Calculated properties

formula, symmetry, case, method, remark, result
ordered Mg0.5Zn0.5O, "C222, orthorhombic", "V_O⁰ (site 1 of 2), 24 atoms/cell", HSE, -, average outward breathing displacement of the defect's nearest neighbours -0.070 Å; largest displacement of a host atom 0.227 Å
α-Sn, "Fd-3m, cubic", -, r2SCAN+rVV10, -, "near-Fermi-level density of states (DOS, window half-width ≈ 0.4 eV) 0.058 states/eV per atom"
rock-salt HfC, "Fm-3m, cubic", "Li_Hf, substitution level 1/16", HSE, -, "near-Fermi-level density of states (DOS, window half-width ≈ 0.4 eV) 0.202 states/eV per atom"
La4InGa2, R-3m, "(10-11) surface, 8.9 Å film", HSE, -, calculated Eg 0.00 eV
ZnCu3Ca2Ge4, "P-4m2, tetragonal", "V_Cu⁰ (5-fold site), 30 atoms/cell", HSE, -, "near-Fermi-level density of states (DOS, window half-width ≈ 0.4 eV) 0.285 states/eV per atom"
ZnO, "I4cm, tetragonal", "Ni_Zn, substitution level 1/16", WC, -, total spin magnetic moment of the cell 2 μB; max. atomic spin moment ms 1.564 μB
Ca3Pt8In, R3m, "Sn substituting for In, 1 in 4", optB88-vdW, -, "near-Fermi-level density of states (DOS, window half-width ≈ 0.4 eV) 0.491 states/eV per atom"
Pd2AgCuIn, R3m, "(11-20) surface, 8.7 Å film", GGA-PBEsol, "doubtful: the cells may differ in a second way, such as a distortion that only some of them made, so their differences needn't come from the stated change", vacuum work function 4.34 eV
LaCaSi2, "Cmcm, orthorhombic", "(001) facet, 13.1-Å-thick slab", GGA-PBEsol, -, E_surf 1.09 J m-2
Rh7Ir, "Fm-3m, cubic", "V_Ir⁰, supercell size: 32 atoms, chemical potential limit: Rh-rich", r²SCAN, -, E_f 1.62 eV
CoBaSi, "P4/nmm, tetragonal", "(100) facet, 9.7-Å-thick slab", r²SCAN, -, mean nearest-neighbour (NN) spacing 2.517 Å; slab thickness between the outermost nuclei 8.764 Å; smallest interatomic separation 2.188 Å
MnNb3Se6, "P6_322, hexagonal", "Ti_Nb (site 2 of 2), substitution level 1/12", HSE, doubtful: it includes the strain energy of another functional's geometry, substitution energy E_sub 0.00 eV
Ga4PdSc, "P2_1/m, monoclinic", "Cd_Ga (10-fold site), substitution level 1/16", OFR2, -, "near-Fermi-level density of states (DOS, window half-width ≈ 0.4 eV) 0.318 states/eV per atom"
ZrLaGe, "P4/nmm, tetragonal", "V_Ge⁰, 24-atom host supercell, chemical potentials taken from the elemental phases", vdW-DF3-opt2, doubtful: it includes the strain energy of another functional's geometry, E_f 3.31 eV
SnCa3Se4, "Pm-3m, cubic", -, r²SCAN, -, density 4.340 g/cm^3; mean nearest-neighbour (NN) spacing 2.983 Å; unit-cell edge length a 5.966 Å; average bond length from Sn to its 6 closest atoms 2.983 Å; average bond length from Ca to its 6 closest atoms 2.983 Å
TiSiNbGe3, "C2, monoclinic", "(100) facet, 8.6-Å-thick slab", HSE, doubtful: it includes the strain energy of another functional's geometry, E_surf 1.67 J m-2
Co3Mo, "I4/mmm, tetragonal", -, SOGGA, -, "near-Fermi-level density of states (DOS, window half-width ≈ 0.4 eV) 1.157 states/eV per atom; spin polarization near the Fermi level -19.49 %; max. atomic spin moment ms 1.027 μB"
PtMg2SrGe, "I4mm, tetragonal", "In_Mg, substitution level 1/10", rVV10, -, "near-Fermi-level density of states (DOS, window half-width ≈ 0.4 eV) 0.435 states/eV per atom"
Cu3Au2, "Immm, orthorhombic", "(001) facet, 14.6-Å-thick slab", GGA-PBEsol, -, vacuum work function 4.97 eV
MoTaN, "P4/nmm, tetragonal", "Pt_Mo, substitution level 1/8", r2SCAN+SOC, -, "near-Fermi-level density of states (DOS, window half-width ≈ 0.4 eV) 0.341 states/eV per atom"
IrV2Ti, "Ama2, orthorhombic", "(110) facet, 9.8-Å-thick slab", vdW-DF-C09, -, vacuum work function 3.64 eV
GeSi4C2, Cm, "neutral Si vacancy (site 6 of 8), 42-atom cell", HSE, -, "near-Fermi-level density of states (DOS, window half-width ≈ 0.4 eV) 0.133 states/eV per atom"
ZrMgK2SeS3, "Pm, monoclinic", -, GGA-PBEsol, doubtful, ⟨ε∞⟩ 6.199; long-wavelength refractive index n∞ averaged over polarisation directions 2.490
Tl4InBr5, I4/m, "(100) surface, 20.7 Å film", r²SCAN, -, E_surf 0.10 J m-2